First-principles data

Task: estimate the B3LYP-D4/C-PCM result for the second intermediate in the aqueous cleavage of the Si-Si bond of SiH2(OH)-Si(GeH3)3 (a cluster model of SiGe) by HF2⁻ (3 further explicit waters, etchant at 1 mol/L, associative path; at this point: with the bond broken and a new group on the center).
Answer: Si-Si distance (bond to the leaving group) 4.773 Å, Si-F distance (new bond) 1.631 Å and angle between the new bond and the bond to the leaving group 145 degrees